First-principles data

Calculations on melilite-type Ba₂CoSi₂O₇ with r2SCAN+U and HSE06 yield a largest longitudinal piezoelectric stress constant of 0.02 C/m2, a highest longitudinal piezoelectric charge constant d of 0.3 pC/N, a maximum piezoelectric strain constant in shear of 1.8 pC/N, an abs(d_h) of 0.0 pC/N, a piezoelectric voltage constant g_33 maximized over crystal orientation of 3.9 mV m/N and a maximum piezoelectric coupling k² for the thickness mode of 0.0 %.

Calculations on (H3O)LiSO4 (space group Pna21) with r2SCAN yield a largest longitudinal piezoelectric stress constant of 0.13 C/m2, a highest longitudinal piezoelectric charge constant d of 2.3 pC/N, a maximum piezoelectric strain constant in shear of 7.5 pC/N, an abs(d_h) of 4.0 pC/N, a piezoelectric voltage constant g_33 maximized over crystal orientation of 41.8 mV m/N and a k²_max (thickness-shear mode) of 1.6 %.

Calculations on ordered Sr₀.₅Ca₀.₅P (space group P6̄2m) with r2SCAN+rVV10 and r2SCAN yield a largest longitudinal piezoelectric stress constant of 0.10 C/m2, a highest longitudinal piezoelectric charge constant d of 1.7 pC/N, a maximum piezoelectric strain constant in shear of 3.5 pC/N, an abs(d_h) of 0.0 pC/N, a piezoelectric voltage constant g_33 maximized over crystal orientation of 20.1 mV m/N and a maximum piezoelectric coupling k² for the thickness mode of 0.1 %.

With r2SCAN, we obtain for Li₆PS₅I (space group Cc) a largest longitudinal piezoelectric stress constant of 0.33 C/m2, a highest longitudinal piezoelectric charge constant d of 10.7 pC/N, a maximum piezoelectric strain constant in shear of 19.1 pC/N, an abs(d_h) of 1.1 pC/N, a piezoelectric voltage constant g_33 maximized over crystal orientation of 140 mV m/N and a maximum piezoelectric coupling k² for the thickness mode of 3.0 %.